First-principles data

the gas-phase reaction W(OEt)5 → W(OEt)4 + OEt was studied in PBE0-D3(BJ) (remark: not checked against measurements), where its enthalpy of bond dissociation at 298 K equals 311.2 kJ/mol and its ΔrS(298 K, 1 bar) equals 199 J/(mol K). Within CCSD(T)//PBE0-D3(BJ), the gas-phase reaction Hf(NHEt)(NMe2)3 → Hf(NMe2)3 + NHEt (remark: not checked against measurements) is found to have an enthalpy of bond dissociation at 298 K of 418.1 kJ/mol. Within ωB97M(2)//PBE0-D3(BJ), the gas-phase reaction VCl3(NHtBu) → VCl3 + NHtBu (remark: not checked against measurements) is found to have an enthalpy of bond dissociation at 298 K of 314.5 kJ/mol. Within ωB97M(2)//PBE0-D3(BJ), the gas-phase reaction Zn(NMe2)(OiPr) → Zn(NMe2) + OiPr (remark: not checked against measurements) is found to have an enthalpy of bond dissociation at 298 K of 373.3 kJ/mol. the gas-phase reaction ZrF3Cl → ZrF2Cl + F was studied in ωB97M-V//PBE0-D3(BJ) (remark: not checked against measurements), where its enthalpy of bond dissociation at 298 K equals 643.6 kJ/mol, its Gibbs free energy change of the reaction at 298 K and 1 bar equals 600 kJ/mol, its Gibbs free energy change of the reaction at 500 K and 1 bar equals 571 kJ/mol and its Gibbs free energy change of the reaction at 700 K and 1 bar equals 543 kJ/mol. Within CCSD(T)//PBE0-D3(BJ), the gas-phase reaction CrO2Et2 → CrO2Et + Et (remark: a large T1 diagnostic) is found to have an enthalpy of bond dissociation at 298 K of 198.7 kJ/mol. Within PBE0-D3(BJ), the gas-phase reaction Hf(NEtMe)(OMe)3 → Hf(OMe)3 + NEtMe (remark: not checked against measurements) is found to have an enthalpy of bond dissociation at 298 K of 357.6 kJ/mol and a ΔrS(298 K, 1 bar) of 214 J/(mol K). the gas-phase reaction Fe(C2Me2)(CO)4 → Fe(CO)4 + butyne (C2Me2: 2-butyne, butyne: 2-butyne) was studied in PBE0-D3(BJ) (remark: this method missed its lab check; a ground state's spin is unsure), where its enthalpy of bond dissociation at 298 K equals 103.9 kJ/mol and its ΔrS(298 K, 1 bar) equals 194 J/(mol K). the gas-phase reaction Sr(OiPr)2 → Sr(OiPr) + OiPr was studied in ωB97M-V//PBE0-D3(BJ) (remark: not checked against measurements), where its enthalpy of bond dissociation at 298 K equals 388.8 kJ/mol, its Gibbs free energy change of the reaction at 298 K and 1 bar equals 342 kJ/mol, its Gibbs free energy change of the reaction at 500 K and 1 bar equals 308 kJ/mol and its Gibbs free energy change of the reaction at 700 K and 1 bar equals 273 kJ/mol. Within ωB97M(2)//PBE0-D3(BJ), the gas-phase reaction Rh(allyl)3 → Rh(allyl)2 + allyl (remark: not checked against measurements; far from the other functionals) is found to have an enthalpy of bond dissociation at 298 K of 242.4 kJ/mol. Within PBE0-D3(BJ), the gas-phase reaction Zr(NMe2)3(OPh) → Zr(NMe2)3 + OPh (remark: not checked against measurements) is found to have an enthalpy of bond dissociation at 298 K of 410.3 kJ/mol and a ΔrS(298 K, 1 bar) of 165 J/(mol K). the gas-phase reaction VCl3(OiPr) → VCl3 + OiPr was studied in ωB97M(2)//PBE0-D3(BJ) (remark: not checked against measurements), where its enthalpy of bond dissociation at 298 K equals 357.9 kJ/mol.